Simulation summary

Crystal	Theory	Remark	Result
R-3m KHoS2(10-14) on Fm-3m PbSe(110)	r2SCAN+rVV10	-	work of separation W_sep 0.48 J/m²; shortest interatomic distance across the interface 2.96 angstrom; interfacial dipole -0.55 eV
AlInAs2 (112) [zincblende (110)]/lutetium oxide (110) stack	r2SCAN+rVV10	-	work of separation W_sep 0.82 J/m²; shortest interatomic distance across the interface 1.75 angstrom; interfacial dipole 1.55 eV
NaHoS2 (0001)/magnesium silicide (111) stack	r2SCAN+rVV10	-	work of separation W_sep 0.51 J/m²; shortest interatomic distance across the interface 2.75 angstrom; interfacial dipole -2.15 eV
interface between chromium (110) and Co2Si-type dinickel silicide (101)	r2SCAN+rVV10	-	work of separation W_sep 4.22 J/m²; work of adhesion (capped at twice the metal surface energy) 4.22 J/m²; contact angle 70 °; separation between the metal and substrate slabs 1.65 angstrom
Fm-3m ScAs(100) on Pnnm InS(100)	r2SCAN+rVV10	this method failed a lab check: work of separation	work of separation W_sep 0.31 J/m²
Cu3AsS4 (110)/barium hydride bromide (001) stack	r2SCAN+rVV10	-	work of separation W_sep 0.20 J/m²; shortest interatomic distance across the interface 2.68 angstrom; interfacial dipole 0.05 eV
thallium iodide (001)/zinc selenide (110) stack	r2SCAN+rVV10	-	work of separation W_sep 0.38 J/m²; shortest interatomic distance across the interface 2.72 angstrom; interfacial dipole -0.95 eV
aluminum phosphate (0001)/tin disulfide (0001) stack	r2SCAN+rVV10	-	work of separation W_sep 0.35 J/m²; shortest interatomic distance across the interface 2.53 angstrom; interfacial dipole 0.98 eV
zirconium disilicide (021)/magnesium antimonide (10-11) stack	r2SCAN+rVV10	this method failed a lab check: work of separation	work of separation W_sep 0.83 J/m²
interface between ruthenium (0001) and Co2Si-type dinickel silicide (100)	r2SCAN+rVV10	-	work of separation W_sep 4.35 J/m²; work of adhesion (capped at twice the metal surface energy) 4.35 J/m²; contact angle 70 °; separation between the metal and substrate slabs 1.84 angstrom
Ti2AlN (0001)/LuRh2 (111) stack	r2SCAN+rVV10	-	work of separation W_sep 5.46 J/m²; shortest interatomic distance across the interface 2.58 angstrom; work function difference (Ti2AlN minus LuRh2) -0.34 eV
trititanium aluminide (0001)/lead fluorobromide (001) stack	r2SCAN+rVV10	this method failed a lab check: work of separation	work of separation W_sep 1.42 J/m²